Crystal, Space group, Functional, Energy of formation [eV per atom]
Hg2LuF7, "Imm2, orthorhombic", r2SCAN meta-GGA, -2.62